At the ωB97M-V//PBE0-D3(BJ) level, the gas-phase reaction HfCl3(SH) → HfCl3 + SH (remark: not checked against measurements) shows an enthalpy of bond dissociation at 298 K of 386.4 kJ mol⁻¹, a reaction Gibbs free energy at 298 K and 1 bar of 346 kJ mol⁻¹, a reaction Gibbs free energy at 500 K and 1 bar of 317 kJ mol⁻¹ and a reaction Gibbs free energy at 700 K and 1 bar of 290 kJ mol⁻¹.

According to hybrid DFT (HSE06), a H_i center in anosovite-type N5Ta3 (remark: a lower state may be missing) has a most positive stable charge of 1 e and a lowest stable charge state of 0.00 e.

At the ωB97M(2)//PBE0-D3(BJ) level, the gas-phase reaction Ta(NtBu)(OEt)3 → Ta(NtBu)(OEt)2 + OEt (remark: not checked against measurements) shows an enthalpy of bond dissociation at 298 K of 475.5 kJ mol⁻¹.

At the LAK on r2SCAN geometries level, a Ga atom (bonded to 4 O; 2.49 Å from the defect) at an O vacancy holding one H (charge +1; as H on metal; the missing O was bonded to 1 In and 2 Ga; nearest metals Ga at 1.7 Å, In at 2.2 Å, Ga at 2.5 Å, Zn at 3.0 Å and Ga at 3.5 Å) in low-density amorphous InGaZnO4 (5.53 g/cm³) (remark: such values missed their lab check; a learned potential made the glass) shows a nuclear quadrupole coupling constant C_Q of ⁷¹Ga of 18.6 MHz.